## W_3 cluster on the hydroxylated (-111) surface of monoclinic HfO₂ with 2.3 nm⁻² terminal OH and 2.3 nm⁻² bridging OH, lowest-energy flat-lying configuration
r2SCAN+rVV10 results
shortest W-W distance within the cluster: 2.27 Å
shortest distance to a surface O atom: 2.06 Å
net Bader charge on the cluster: 0.58 e
net Hirshfeld spin moment on the cluster: 0.1 μB
adhesion energy against the free cluster frozen in this shape (positive if bound): 5.38 eV